| Crystal | Space group | Functional | V/N [A^3/atom] |
|---|---|---|---|
| ordered SnAs0.25P0.75 | P-3 | r2SCAN+rVV10 | 26 |
| S2AsCl3 | P-1 | rev-vdW-DF2 | 29 |
| Ca2AuBi | Fm-3m | r2SCAN+rVV10 | 27 |
| ordered In0.2Al0.8N | P2_1 | r2SCAN+rVV10 | 11 |
| In2MoZr2Ca | P4/mmm | GGA-PBEsol | 22 |
| Ba4Bi3HgO12 | R-3c | r2SCAN+rVV10 | 16 |
| Co2WTiLiAs3 | P3m1 | r²SCAN | 16 |
| HfSn(BO3)2 | P-1 | r²SCAN | 12 |
| Zr3O3N2 | Cmcm | r²SCAN | 14 |
| Sc3Mg2SbS8 | R-3m | HSE | 22 |
| InSmS3 | Pnma | HSE06+D3 | 20 |
| La17Sc15O48 | P-1 | r²SCAN | 14 |